r²SCAN ΔSCF on r²SCAN+rVV10 geometries predicts that a surface Ga atom (bonded to 3 O, and to C of the adsorbate; 1.2 Å below the adsorbate-free surface's top heavy atom) beside intact adsorbed CF2 on bare a-InGaZnO4 surface (adsorbed at a surface density of 0.86 × 10¹⁴ per cm²) (remark: its lab check passed, but had no case like this; one small patch, and a learned potential made the glass; at best metastable, as a reacted form is lower; a bond of the surface opens) has a core-level Ga 2p3/2 binding-energy shift (relative to the substrate's own line) of 0.31 eV, an initial-state part of the Ga 2p3/2 shift (relative to the substrate's own line) of 0.19 eV and a final-state (screening) part of the Ga 2p3/2 shift (relative to the substrate's own line) of 0.12 eV.